NbMo2TiC4 [P-1, #2], neutral vacancy on the niobium sublattice (VNb), 32-atom cell, from the pure elements | PET-OMat-S (machine-learned potential) | defect formation energy: 3.64 eV
CoFe3Cr4Mn3Si5 [R3m, #160] | r2SCAN (remark: doubtful) | crystallographic density D_x: 6.573 g/cc | nearest-neighbor distance averaged over all atoms: 2.426 Å | a: 8.079 Å | unit-cell parameter c: 9.919 Å | mean bond length at the Cr site for 14-fold coordination: 2.641 Å | mean bond length at the Co site for 14-fold coordination: 2.646 Å
ZnRh2Ba(11-20) [R3m, #160], 10.9 Å film | r2SCAN+SOC | near-Fermi-level density of states (DOS, window half-width ≈ 0.2 eV): 1.040 states/eV per atom
Zn2Ag5Ba(010) [Immm, #71], 3.8 Å film | r2SCAN (remark: doubtful) | near-Fermi-level density of states (DOS, window half-width ≈ 0.2 eV): 0.636 states/eV per atom
Ag3AsS4 [Pmn21, #31], gallium atom occupying a silver lattice site (GaAg) (site 1 of 2), 1 in 12 | optB86b-vdW | computed occupied-unoccupied gap: 0.650 eV
1T-TiSe2, rhenium atom occupying a titanium lattice site (ReTi), 11.1% Re | rev-vdW-DF2 (remark: doubtful) | M_tot per cell: 0.008 μ_B | highest spin moment of any atom: 0.005 μ_B
ZnGePAs [Cc] | HSE06 | computed bandgap: 1.65 eV
B6P5As [Cm, #8], neutral vacancy on the phosphorus sublattice (VP) (site 1 of 5), 24-atom cell | DSH (remark: doubtful: the cell, or its vacuum, may be too small for this result) | computed maximum bandgap in the neighbourhood of the Fermi energy: 1.556 eV | computed occupied-unoccupied gap: 1.556 eV